[LDA] γ-titanium monoaluminide, substitutional Zr on the Al site, 1 out of 16: density of states within about 0.4 eV of the Fermi level = 0.941 states/eV per atom
[PBEsol] Sr3Mg2Al4 [C2/m], (010) surface, 9.6 Å film: work function = 3.27 eV
[r2SCAN] hexagonal YGaO3 [P6_3cm], substitutional Ti on the Y site (site 1 of 2), 1 out of 6 (remark: doubtful: the run may have ended in a false, metastable or unconverged electronic or spin state): substitution energy = 2.65 eV
[HSE06] SrAuP [Immm], (100) surface, 6.4 Å thick film: calculated band gap = 0.00 eV
[r2SCAN+rVV10] lithium niobite (LiNbO2), substitutional Mn on the Li site, 25% Mn-doped: net spin moment of the cell = 4 μB, largest spin moment on one atom = 3.559 μB
[PBEsol] CaZnAl, (100) film, about 9 Å thick (on the ordered crystal's own axes), with Ga for the outermost Al: mean distance to the nearest neighbour = 2.777 Å, height between the outermost atoms = 7.041 Å, distance from a replaced site to the nearest atom of the rest of the film = 2.602 Å
[r2SCAN] Fe3Al2B2 [Cmmm]: volume = 9.7 Å³/atom
[HSE06] CoAu2Zn5, (100)-oriented film, approximately 8 Å thick, indexed in the unit cell of the ordered structure: density of states within about 0.2 eV of the Fermi level = 0.245 states/eV per atom
[HSE06] BaZn2Sb2 [Pnma]: calculated widest gap near the Fermi level = 0.336 eV, calculated gap between filled and empty levels = 0.336 eV
[PBEsol] VMo6 [R-3m]: elastic constant C33 = 407.2 GPa, elastic constant C44 = 142.7 GPa, Poisson's ratio (Hill average) = 0.302, longitudinal speed of sound in a polycrystal = 6.627 km/s, transverse speed of sound in a polycrystal = 3.530 km/s, elastic Debye temperature = 476.4 K
[r2SCAN] Ag2SbBS4 [Pmn2_1], neutral B-site vacancy, 32-atom supercell, elemental reference states: formation energy = 2.29 eV
[HISS] YGeBi [Cmcm], (001) surface, 6.2 Å thick film (remark: doubtful: it includes the strain energy of another functional's geometry): surface energy = 0.89 J/m2
[PBEsol] SnSi2Ge3 [Pm], neutral interstitial O atom, 24-atom supercell, elemental reference states: formation energy = -2.34 eV
[r2SCAN] LiBaSr3B3N6 [R-3m]: volume = 15.3 Å³/atom
[r2SCAN] beta-mercury(II) sulfide, substitutional Ir on the Hg site, 1 out of 16: lattice constant a = 5.899 Å, mean distance from the doped site to its 4 nearest neighbours = 2.292 Å, change in volume per atom = -1.473 %
[SG4] tetragonal VIr, substitutional Mo on the Ir site, 1 out of 16: density of states within about 0.4 eV of the Fermi level = 1.008 states/eV per atom
[OFR2] TiSn4Se10 [P-3m1], neutral H interstitial, 45-atom cell: calculated gap between filled and empty levels = 0.000 eV
[r2SCAN] CaRh2O6 [P-31m], neutral Rh-site vacancy, 27-site supercell (remark: doubtful): density of states within about 0.4 eV of the Fermi level = 0.258 states/eV per atom, spin polarisation near the Fermi level = 57.39 %, net spin moment of the cell = 3 μB, largest spin moment on one atom = 1.128 μB
[r2SCAN] Ba5Mg [P4/mmm], (110) surface, 6.1 Å film: work function = 2.31 eV
[PBEsol] GeSi11 [Fmm2]: calculated gap between filled and empty levels = 0.115 eV
[LDA] Ag3SbTe4 [C2/m]: density of states within about 0.4 eV of the Fermi level = 0.434 states/eV per atom
[PET-MAD-S 1.6 (machine-learned potential)] SiSbTe3 [R-3], 2D slab, 1-layer (remark: doubtful: it includes the strain energy of another functional's geometry): formation energy = -0.15 eV/atom
[r2SCAN] ordered Hf0.5Ti0.5Ge2 [Amm2], (010) surface, 3.7 Å thick film (remark: doubtful: it includes the strain energy of another functional's geometry): surface energy = 1.57 J/m2
[r2SCAN] ZrTaNb2 [P4/mmm]: density of states within about 0.4 eV of the Fermi level = 1.413 states/eV per atom
[SCAN] CaScSb [P4/nmm], neutral interstitial Xe atom, 24-atom supercell, elemental reference states (remark: doubtful: it includes the strain energy of another functional's geometry): formation energy = 5.29 eV
[r2SCAN] ScZrRuIr [F-43m], (110) surface, 4.5 Å film: work function = 3.98 eV
[HSE06] IrCo4Ag3 [P3m1], (11-20) surface, 4.0 Å film: net magnetic moment = 1.08 μB/atom
[r2SCAN] MgTi2Sn [P4/mmm], neutral Mg-site vacancy, 32-atom supercell, elemental reference states: formation energy = 1.46 eV
[r2SCAN] La3SnO3 [C2/m], In substituting for Sn, 1 in 4: lattice constant a = 14.62 Å, lattice constant b = 4.012 Å, lattice constant c = 12.63 Å, mean distance from the doped site to its 21 nearest neighbours = 3.879 Å, change in volume per atom = -0.158 %
[PBEsol] MoFe3Si2 [P4/mmm]: density of states within about 0.4 eV of the Fermi level = 0.652 states/eV per atom
[SevenNet-l3i5 (machine-learned potential)] NaRhF6 [Fm-3m]: bulk modulus = 22 GPa
[PBEsol] Nb5Se4 [I4/m], Ru substituting for Nb (7-fold site), 1 in 15: density of states within about 0.4 eV of the Fermi level = 0.571 states/eV per atom